| compound | space group | system | theory | remark | result |
|---|---|---|---|---|---|
| tetragonal TaRuRhGa(100) surface | I-4m2 | 8.2-Å-thick slab | r²SCAN | - | computed band gap 0.00 eV |
| monoclinic CaPt4Au8 | C2/m | neutral Au-site vacancy (next to 5 Au, 1 Ca and 4 Pt), simulation box of 26 atoms | r²SCAN+SOC | - | density of states within about 0.4 eV of the Fermi level 0.462 states/eV per atom |
| rhombohedral NaBiZr2O6 | R3 | Sb replacing Bi, substitution level 1/4 | HSE | - | substitution energy 0.04 eV |
| tetragonal Pd5Sn7 | I4mm | In replacing Sn (site 2 of 3), substitution level 1/21 | r²SCAN+D3(BJ) | doubtful: it includes the strain energy of another functional's geometry | substitution energy -0.36 eV |
| Mo2GaC MAX phase | P63/mmc | Au replacing Mo, substitution level 1/16 | r²SCAN | - | substitution energy 1.83 eV |
| trigonal Zr4Sb2AsP(11-20) surface | P-3m1 | 7.7-Å-thick slab | r²SCAN | - | computed band gap 0.00 eV |
| boron monoselenide | - | neutral B on the Se site in a sheet, simulation box of 36 atoms | DFT-LDA | doubtful | work function 5.79 eV |
| hexagonal RhAl3 | P63/mmc | - | OFR2 | - | volume 15.1 Å³ per atom |
| monoclinic La3IrPt(110) surface | C2/m | 8.2-Å-thick slab | r²SCAN+SOC | - | work function 2.78 eV |
| tetragonal Y4PtIn3(110) surface | P4/mmm | 12.5-Å-thick slab | HSE | - | density of states within about 0.2 eV of the Fermi level 0.505 states/eV per atom |
| Li2InGaTe4 | I-4 | - | evGW@r²SCAN | - | computed widest gap near the Fermi level 3.034 eV; computed gap between filled and empty levels 3.034 eV |
| tetragonal Ag3CuAl3 | I4mm | - | MACE-MPA-0 (machine-learned potential) | doubtful: it relaxed to a cell whose proportions differ from the given one's by over 8% | elastic constant C44 18.10 GPa; Poisson's ratio (Hill average) 0.401; longitudinal speed of sound in a polycrystal 3.942 km/s; transverse speed of sound in a polycrystal 1.605 km/s; elastic Debye temperature 215.4 K |